First-principles data

HSE predicts that a vacancy–Hf defect pair (V(O)–Hf(Si)) in α-quartz SiO2 (No. 154) (charge +1, spin 1/2, about C1 symmetry, nucleus: O with 2 Si at 1.59 to 1.64 Å, 1.59 Å from the atom with the most spin) (remark: this charge is never the stable one) has a principal component of A(¹⁷O) with the smallest absolute value of -42.6 MHz, a ¹⁷O A-tensor eigenvalue of intermediate magnitude of -43.1 MHz, a largest-magnitude principal value of the ¹⁷O hyperfine tensor of -72.2 MHz and an A_iso^core(¹⁷O) of 6.96 MHz.

HSE gives In on Al's site in alpha-Al2O3 (R-3c) (charge -1, spin 1/2, about C3 symmetry, nucleus: O with 4 Al at 1.80 to 2.03 Å, 4.23 Å from the atom with the most spin, mean of 3 alike) (remark: this charge is never the stable one) a principal component of A(¹⁷O) with the smallest absolute value of -9.64 MHz, a ¹⁷O A-tensor eigenvalue of intermediate magnitude of -9.69 MHz, a largest-magnitude principal value of the ¹⁷O hyperfine tensor of -11.6 MHz and an A_iso^core(¹⁷O) of 0.25 MHz.